When C<sub>22</sub>H<sub>18</sub>CuN<sub>10</sub>O<sub>14</sub>S<sub>4</sub> (space group P-1) is calculated with r2SCAN+rVV10, the site-projected magnetic moment of Cu is 0.66 Bohr magnetons.
We ran r2SCAN+rVV10 on CmTlPo<sub>2</sub> (space group R-3m) and found that its d<sub>NN</sub>(Cm–Po) is 3.22 Å and its nearest-neighbour bond length d(Tl–Po) is 3.48 Å.
We ran DFT-r2SCAN on Heusler Ni<sub>2</sub>NbAl and found that its nearest-neighbour bond length d(Ni–Al) is 2.58 Å and its nearest-neighbour bond length d(Ni–Nb) is 2.58 Å.
We ran DFT-r2SCAN on Sr2MgIrO6 (space group I4/m) and found that its Weiss constant θ is -418 K.